Simulation summary

orthorhombic Ni$_{2}$Mn$_{3}$Cr in Amm2, #38, (001) in-plane biaxial strain of +2.4% by GGA-PBEsol → power reflection coefficient at 589 nm 72.39 %, real part of the complex refractive index at 589 nm 3.790, real part of the complex refractive index at 193 nm 0.989